First-principles data

| Formula | Space group | Case | Functional | Remark | Result |
|---|---|---|---|---|---|
| D019 Co3Pt | P63/mmc | (0001) surface, 6.1 Å film | HSE06 | doubtful | electronic density of states near the Fermi level (within about 0.2 eV) 0.218 states/eV per atom; spin polarization near the Fermi level 22.42 % |
| A15 V<sub>3</sub>Ir | - | Pb<sub>V</sub>, substitution level 1/24 | HSEsol | - | electronic density of states near the Fermi level (within about 0.4 eV) 0.447 states/eV per atom |
| Al4Ga2AsP5 | P1 | - | GFN1-xTB (tight binding) | - | energy of mixing ΔE<sub>mix</sub> (reference states: Ga<sub>6</sub>AsP<sub>5</sub> and Al<sub>6</sub>AsP<sub>5</sub>, both in space group R3) -40.45 meV per atom |
| ordered Mg<sub>0.25</sub>Cd<sub>0.5</sub>Hg<sub>0.25</sub>Te | P3m1 | - | HSE06 | - | calculated largest spacing between adjacent energy levels near the Fermi level 1.141 eV; calculated occupied-unoccupied gap 1.141 eV |